Simulation summary

compound & space group & system & theory & formation enthalpy [eV/atom] & lab value \\
\hline
Cu2Ba2H5Br & P63/mmc, hexagonal & - & r2SCAN+rVV10 & -0.60 & - \\
PdFr2Cl4 & I4/mmm, tetragonal & - & HSEsol & -1.55 & - \\
PbPd3CsS2 & R-3m, rhombohedral & - & r2SCAN & -0.58 & - \\
Rb2Zn2W3O12 & R3 & - & r2SCAN & -2.18 & - \\
LaCuZn & P63/mmc & no spin & r2SCAN & -0.28 & - \\
Sc2TiVC4 & Pmmn & no spin & r2SCAN & -0.70 & - \\
Ir6Mn7 & I4/mmm, tetragonal & - & r2SCAN & -0.45 & - \\
Zr3Hf3N & P31m, trigonal & - & PBEsol & -0.57 & - \\
ReWV2B4 & Imm2, orthorhombic & - & PBE & -0.62 & - \\
ZnPt4Mg3 & P4/mmm, tetragonal & - & PBEsol & -0.77 & - \\
RbK4AlO4 & Pmmn & - & r2SCAN & -1.82 & - \\
BiPbSe2Br & C2/m, monoclinic & - & r2SCAN+rVV10 & -0.64 & - \\
IrMgLi4O6 & C2, monoclinic & - & r2SCAN & -1.91 & - \\
Ni2K3O4 & Cmcm, orthorhombic & - & PBE & -1.22 & - \\
RaCu2Si2 & I4/mmm & - & r2SCAN & -0.15 & - \\
MoPO4 & Cmcm, orthorhombic & - & HSE06 & -2.08 & - \\
LiNiCoO4 & P4122 & - & r2SCAN+U & -1.35 & - \\
Ni3Sr2O8 & C2/m, monoclinic & - & r2SCAN+rVV10 & -1.68 & - \\
CoKS2 & I-42d, tetragonal & - & r2SCAN & -0.80 & - \\
Cu4Pt4Pd3 & R-3m, rhombohedral & - & r2SCAN & -0.12 & - \\
plutonium tetrafluoride (PuF4) & I41/amd, tetragonal & - & r2SCAN & -3.80 & PuF4 (C2/c): formation enthalpy -425 kcal/mol (298 K) \\
Cr3Fe2S6 & R-3, rhombohedral & - & PBE & -0.56 & - \\
GaPd3La3P2 & P63/mmc, hexagonal & - & r2SCAN & -1.23 & - \\
Be2Cu3B2S7 & C2, monoclinic & spin-unpolarized & PBE & -0.53 & - \\
aluminium vanadate (AlVO4) & P3121, trigonal & - & r2SCAN & -2.84 & - \\
Cu(IO3)2 & P21 & - & r2SCAN+rVV10 & -0.45 & Cu(IO3)2 (monoclinic): formation enthalpy -411 kJ/mol \\
K3HS2O8 & C2/c & - & r2SCAN & -1.86 & - \\
Sr4Ni2Cr2O11 & C2/m & - & r2SCAN & -2.38 & - \\
ferroferric oxide (Fe3O4) & I41md, tetragonal & - & r2SCAN & -1.64 & Fe3O4 (cubic, Fd-3m): formation enthalpy -1118 kJ/mol \\
ReWB & C2/m, monoclinic & - & r2SCAN & -0.29 & - \\
MnCuSe2 & Pna21, orthorhombic & - & r2SCAN & -0.54 & - \\
Mg2RuZn & F-43m & - & r2SCAN & -0.02 & - \\